First-principles data

| formula | symmetry | case | functional | remark | result |
|---|---|---|---|---|---|
| germanium | - | (In$_{\mathrm{Ge}}$ + F$_{\mathrm{i}}$) complex, lowest formation energy configuration for each q | HSE06 | the pair may not be bound; a charge isn't stable at this strain | change in defect formation energy at +2% biaxial strain in the (001) plane, most favorable orientation, charge state -2, Fermi level at the VBM -583 meV |
| α-cristobalite SiO$_{2}$(101) with 4.9 Q³ silanols/nm² | - | C atom (in C3H7O2V; bonded to 3 H and C; one of 2 alike) of the adsorbed product of the step O-VO(OiPr)2* + H → O-VO(OiPr)* + iPrOH (earlier: VO(OiPr)3 binds at O-H and loses OiPr as iPrOH), at a coverage of 0.61/nm² | r²SCAN ΔSCF on r²SCAN+rVV10 geometries | not checked against measurements; the product may have lower forms | core-level C 1s binding-energy shift (relative to C bonded to 3 H and C in gaseous VO(OiPr)3) -0.37 eV; initial-state part of the C 1s shift (relative to C bonded to 3 H and C in gaseous VO(OiPr)3) 0.02 eV; final-state (screening) part of the C 1s shift (relative to C bonded to 3 H and C in gaseous VO(OiPr)3) -0.39 eV |
| amorphous In-Ga oxide (In:Ga = 2:1) | - | O atom (bonded to 2 In and 1 Ga; 3.90 Å from the defect) at an O vacancy holding one H (charge +1; as H on metal; the missing O was bonded to 2 In and 1 Ga; nearest metals Ga at 2.0 Å, In at 2.1 Å, In at 2.2 Å, In at 3.4 Å and In at 3.6 Å) | r2SCAN | not checked against measurements; a learned potential made the glass; includes a lasting rearrangement of the glass; without the cell's charged background, about 0.2 eV higher per unit of positive charge; with the core hole its sign may differ | initial-state chemical shift of the O 1s binding energy from its mean in the defect-free film 0.23 eV; ΔE$_{B}$(O 1s, initial state) with respect to the same site in the defect-free cell -0.12 eV |
| monoclinic HfO2 | P21/c | Lu on Hf's site next to Si on Hf's site, charge -1 | r2SCAN | such values missed their lab check | mean initial-state O 1s binding energy shift of 2 atoms at 1.3 Å from the defect centre, relative to the pristine crystal 0.15 eV; defect-induced change in the 1s binding energy of one oxygen atom 2.4 Å from the center of the defect (initial-state model, relative to the perfect crystal) 0.36 eV; defect-induced change in the 1s binding energy of one oxygen atom 2.5 Å from the center of the defect (initial-state model, relative to the perfect crystal) -0.22 eV; defect-induced change in the 1s binding energy of one oxygen atom 2.6 Å from the center of the defect (initial-state model, relative to the perfect crystal) -0.58 eV; defect-induced change in the 1s binding energy of one oxygen atom 2.9 Å from the center of the defect (initial-state model, relative to the perfect crystal) -0.34 eV; defect-induced change in the 1s binding energy of one oxygen atom 3.0 Å from the center of the defect (initial-state model, relative to the perfect crystal) 0.14 eV |
| niobium diboride | P6/mmm | vacancy-mediated migration of beryllium, substituting for Nb, as a complex with a vacant Nb site | r2SCAN | this method missed its lab check; the ideal crystal is unstable in this method | diffusion activation energy at constant vacancy concentration 4.76 eV |
| surface-fluorinated monoclinic ZrO$_{2}$($\bar{1}$11) (F areal density 18.0 nm⁻²) | - | recoil ejection of F from the surface, 8.146 eV primary knock-on atom F, 0.86 Å deeper than the outermost atom, 2 F–Zr bonds to the slab, directed along the normal toward vacuum, 1.33 nm² cell, 0 K, one simulation | r²SCAN molecular dynamics | - | maximum restoring force on the F atom 3.82 eV/Å; outward z-displacement of F at max. force 0.63 Å; trajectory angle to the surface normal upon detachment of the fluorine 15 °; E$_{kin}$,∥(F) on clearing the surface 0.10 eV; total kinetic energy of the slab atoms at the moment the F comes clear 0.62 eV; greatest atomic displacement in the substrate at the instant the recoiling F escapes 0.68 Å |
| alpha-Al2O3 | R-3c | Ca on Al's site next to F on O's site, charge -1, spin 1/2, about C1 symmetry, nucleus: O with 4 Al at 1.86 to 1.99 Å, 1.88 Å from the atom with the most spin | r²SCAN on HSE06 geometries | this charge is never the stable one; in a test radical the isotropic part was over 25% off the all-electron value | a$_{iso}$(¹⁷O) -101 MHz; A$_{dip}$(¹⁷O) (A∥ = A$_{iso}$ + 2A_dip) -6.18 MHz |
| amorphous In-Ga-Zn oxide (In:Ga:Zn = 2:1:2) | - | O atom (bonded to 3 In and 1 Zn; 2.99 Å from the defect) at interstitial H (charge -1; as H on metal; nearest metals In at 1.8 Å, Zn at 1.9 Å, Ga at 2.7 Å, Zn at 2.8 Å and In at 3.6 Å) | r2SCAN | not checked against measurements; a learned potential made the glass; usually not the lowest form at this charge; includes a lasting rearrangement of the glass; without the cell's charged background, about 0.2 eV higher per unit of positive charge; with the core hole its sign may differ | initial-state chemical shift of the O 1s binding energy from its mean in the defect-free film -0.58 eV; ΔE$_{B}$(O 1s, initial state) with respect to the same site in the defect-free cell -0.04 eV |
| H2 adsorbed on Ir(111) precovered with 7.8 Cl per nm² | - | 1.03 nm² cell | RPBE//rev-vdW-DF2 | the same calculation in rev-vdW-DF2 missed its lab check on clean surfaces; the search may have missed a lower arrangement of the layer | surface binding energy of the adsorbate, E$_{b}$ (negative if bound) 0.08 eV |
| W substituting for Al at the coincidence interface of Al3Sc(111) with N-terminated TiN(111) | - | one solute atom per 0.87 nm², matched at 1:4 surface cells, rotated by 0°, TiN strained by -3.4% and -3.4% | r2SCAN | not checked against measurements; an idealized interface, with no sites tried inside the TiN; a lower, rearranged form isn't counted | energy change on moving the solute from a substitutional site in bulk Al$_{3}$Sc to the most stable segregation site -0.12 eV |
| reaction Ni(tmeda)Cl2(g) + HCHO(g) → Ni(s) + tmeda(g) + CO(g) + 2 HCl(g) | - | tmeda: tetramethylethylenediamine | ωB97M(2) with measured sublimation enthalpies | the same calculation in ωB97M-V missed its lab check | reaction enthalpy at 298 K 1.45 eV |
| 4H-SiC(000-1), with one H on each top C atom, after replacing 9.2 H per nm² by Cl | - | reaction H(surface) + 1/2 Cl2(g) → Cl(surface) + 1/2 H2(g), 0.98 nm² cell | rev-vdW-DF2//r²SCAN+rVV10 | r2SCAN+rVV10 missed its lab check on metals; a rebuilt layer, which a real surface needn't reach; on the hexagonally stacked one of this polytype's two terraces | average ΔE of reaction over the coverage range from zero to the present coverage -0.07 eV |